DFT results

BiPTe2S4 (P1) by PBEsol => calculated density 4.743 g/cm3, avg. NN distance rNN 2.310 Å, unit-cell edge length a 4.256 Å, lattice parameter b 5.494 Å, unit-cell edge length c 9.585 Å, average distance from the Bi site to its 3 nearest neighbors 2.719 Å
ordered GeSe0.25Te0.75 (Cm, monoclinic) by SG4 => V/N 24.5 Å3/atom
CdPb2ZnO4 (Imm2, orthorhombic), at 2.5 GPa by r2SCAN => V/N 17.0 Å3/atom
ordered SnS1.75Te0.25 (P3m1, trigonal) by rVV10 => V/N 24.4 Å3/atom
NbCo3 (Fm-3m), on the lattice of NbCu3 by HSE06 => magnetic moment per atom 1.24 μB per atom [measured: unstrained NbCo3 (C15, Fd-3m): saturation moment per atom 0.128 μB]
Cu3In2Bi (Amm2, orthorhombic), at 10 GPa by r2SCAN => first-shell Bi bond distance (max.) 2.938 Å, relative change in volume ΔV/V0 -11.66 %
Pb2FeBiO6 (Fm-3m, cubic) by HSE06 (remark: doubtful) => calculated band gap 1.22 eV
Ta2FeIr2CoAl2 (P-4m2, tetragonal) by PBEsol => calculated density 13.55 g/cm3, avg. NN distance rNN 2.625 Å, unit-cell edge length a 4.299 Å, unit-cell edge length c 6.067 Å, average distance from the Ta site to its 8 nearest neighbors 2.631 Å
Sc5Ag4Al (P4/mmm, tetragonal) by LDA (remark: without LO-TO splitting) => highest phonon wavenumber at q = 0 (without LO–TO splitting) 279 1/cm
Al7Mn2 (C2/m, monoclinic) by PBEsol => formation energy per atom -0.16 eV/atom
BeAu2GeO4 (I-4, tetragonal) by HSE06 (remark: doubtful) => calculated minimum vertical band gap 0.736 eV
Mg4Zn3O7 (R-3m), -1% biaxial strain in the (0001) plane by r2SCAN => directionally averaged hole effective mass (harmonic mean) 1.232 m_0, strain energy Es 2.452 meV atom⁻¹, mean in-plane stress (negative in compression) -4.018 GPa